First-principles data

crystal & space group & case & theory & remark & result \\
\hline
rhombohedral Nb2WTiC4 & R3m & neutral C monovacancy (next to 6 Nb), 32 atoms/cell & HISS & - & density of electronic states g(E) within roughly 0.4 eV on either side of the Fermi level 0.260 states/eV per atom \\
monoclinic Nb4Pd3PtGe4 & Pm & - & r2SCAN+SOC & - & density of electronic states g(E) within roughly 0.4 eV on either side of the Fermi level 0.543 states/eV per atom; ΔH_mix relative to NbPtGe (Pnma) and NbPdGe (Pnma) -3.899 meV per atom \\
cubic Ba2CoVO6 & Fm-3m & - & LDA & doubtful: the run may have ended in a false, metastable or unconverged electronic or spin state & density of electronic states g(E) within roughly 0.4 eV on either side of the Fermi level 0.472 states/eV per atom; spin polarization around the Fermi energy -31.33 %; largest local magnetic moment (spin contribution) 1.550 Bohr magnetons \\
tetragonal MgPt6Sn & P4/mmm & neutral Sn monovacancy, 32 atoms/cell & HSE06 & - & density of electronic states g(E) within roughly 0.4 eV on either side of the Fermi level 0.579 states/eV per atom \\
monoclinic Sr3Zn2Al7 & C2/m & - & HISS & - & density of electronic states g(E) within roughly 0.4 eV on either side of the Fermi level 0.289 states/eV per atom \\
monoclinic La4Bi2AsN2 & C2/m & Sb substituting for Bi, 1 out of 6 & optPBE-vdW & - & density of electronic states g(E) within roughly 0.4 eV on either side of the Fermi level 0.347 states/eV per atom \\
Y2CoNiB2N2 & P-4m2 & neutral Co-on-N antisite, 32-atom cell & HSE12s & - & density of electronic states g(E) within roughly 0.4 eV on either side of the Fermi level 0.264 states/eV per atom \\
tetragonal TaRh4Al5 & P4/mmm & - & HSE06 & - & density of electronic states g(E) within roughly 0.4 eV on either side of the Fermi level 0.225 states/eV per atom \\
hexagonal Cr3GaC2 & P6_3/mmc & neutral C monovacancy, 48 atoms/cell & r2SCAN+rVV10 & - & density of electronic states g(E) within roughly 0.4 eV on either side of the Fermi level 0.498 states/eV per atom; spin polarization around the Fermi energy 42.19 %; net spin magnetic moment per cell 40.56 Bohr magnetons; largest local magnetic moment (spin contribution) 2.405 Bohr magnetons \\
tetragonal TiCrN & P4/nmm & neutral Ti antisite on the Cr site, 24 atoms/cell & r2SCAN & - & density of electronic states g(E) within roughly 0.4 eV on either side of the Fermi level 0.530 states/eV per atom \\
monoclinic Ru3PtPd2Si3 & Pm & - & r2SCAN+SOC & - & density of electronic states g(E) within roughly 0.4 eV on either side of the Fermi level 0.644 states/eV per atom \\
Cr3Ge & Pm-3n & Sb substituting for Ge, 1 in 8 & HSE06 & - & density of electronic states g(E) within roughly 0.4 eV on either side of the Fermi level 0.521 states/eV per atom \\